First-principles data

r2SCAN+rVV10 predicts that a free-standing (101) film of 6 cation layers cut from tetragonal (P42/nmc) Hf0.5Zr0.5O2 (indexed on a 3.6 × 3.6 × 5.2 Å cell, Hf and Zr in alternate planes, with 2 H2O taken up on each face, doped with 2 N for O and 1 O vacancy per 45 Å² cell, dopants in the outermost cation layer at the face with the higher vacuum level before doping) (remark: not checked against measurements) has a mean number of cations bound to NH2 of 1.5, a mean bond length of NH2 of 2.19 Å, a mean Bader charge of NH2 of -0.61 e, a minimum distance between N and the oxygen vacancy of 1.50 angstrom, a minimum distance between nitrogen atoms of 2.98 angstrom and a shortest distance from O vacancy to N of 3.17 Å.

r2SCAN ΔSCF predicts that P on Si's site next to a vacancy of Si in HfSiO4 [I41/amd] (charge -3, atom: P with 4 O at 1.53 to 1.54 Å, part of the defect) (remark: such values missed their lab check, which had only other elements) has a P 2p BE shift referenced to the phosphorus-on-silicon defect with charge +1 of -1.01 eV, an initial-state contribution to the P 2p core-level shift relative to substitutional P on the Si site in charge state +1 of -1.02 eV and a final-state relaxation contribution to the P 2p BE shift (reference: P on the Si sublattice at charge +1) of 0.01 eV.

LAK on r2SCAN geometries gives an O atom (neighbours Ga at 1.88 Å (which has 4 O), Ga at 2.01 Å (4 O), Zn at 2.07 Å (4 O), In at 2.24 Å (5 O); 2.52 Å from the defect) at an O vacancy (charge +2; the missing O was bonded to 2 Ga and 1 Zn; nearest metals Ga at 1.8 Å, Zn at 1.9 Å, Ga at 2.7 Å, Ga at 2.7 Å and Ga at 3.4 Å) in amorphous In-Ga-Zn oxide (In:Ga:Zn = 2:1:1) (remark: such values missed their lab check; a learned potential made the glass) an electric quadrupole coupling constant C_Q of the O-17 nucleus of 3.15 MHz and an asymmetry parameter η of the electric field gradient tensor of 0.60.

r2SCAN+rVV10 gives the reaction AsH2C(CH3)3(g) + CH3* → AsHC(CH3)3* + CH4(g) (exchange with a surface group; the molecule's H atom bonds to the surface group's C atom, and the rest of the molecule stays on the surface) at a surface Ga atom on otherwise clean GaP(110) (a neighbouring P bears H, 1.25 nm² cell) (remark: not checked against measurements) an adsorption energy E_ads of the reactant (negative = exothermic) of -1.06 eV, an E(separated products) − E(separated reactants) of -0.67 eV, a relative energy of the adsorbed product state before desorption (separated reactants = 0) of -0.93 eV and an energy required to desorb the gaseous product of 0.26 eV.

DFT-LDA gives polar orthorhombic ZrO2 (space group Pca2₁) (clamped to the polar phase's (101) plane at 0% biaxial strain, in its own lowest orientation) (remark: not checked against measurements) a min(apc, bpc, cpc) of 5.016 angstrom, an intermediate pseudo-cubic cell parameter of 5.031 angstrom and a length of the longest pseudocubic cell edge of 5.213 angstrom.

r2SCAN+rVV10 predicts that Ruddlesden-Popper Sr5Ti4O13 with 1 Ca for Sr in 2 formula units (stress-free, space group P1) (remark: not checked against measurements) has a largest deviation of O from its ideal lattice site of 0.27 angstrom.

r2SCAN+rVV10//rev-vdW-DF2 gives Al(C2H5)2(dmap) adsorbed on Al/Cu-terminated θ-CuAl2(101) (dmap: 1-dimethylamino-2-propoxide) (remark: the same calculation in rev-vdW-DF2 missed its lab check on binding energies) a G_ads (harmonic), 10 Pa, 200 °C of -0.34 eV, a G_ads (harmonic), 10 Pa, 300 °C of -0.05 eV and a G_ads (harmonic), 10 Pa, 400 °C of 0.24 eV.

ωB97M-V//r2SCAN+rVV10 gives the reaction O-H* + O-Ti(OH)3* → (O)2Ti(OH)2* + H2O (condensation; following O-H* + TiCl4 → O-TiCl3* + HCl and then O-TiCl3* + H2O → O-TiCl2(OH)* + HCl and then O-TiCl2(OH)* + H2O → O-TiCl(OH)2* + HCl and then O-TiCl(OH)2* + H2O → O-Ti(OH)3* + HCl; the grafted Ti is bonded to two O of the surface) on anatase TiO2(001) surface hydroxylated with 4.7 singly coordinated (terminal) OH per nm² (1.28 nm² cell) (remark: not checked against measurements) a barrier height of 0.51 eV and a reverse barrier from the adsorbed products of 0.14 eV.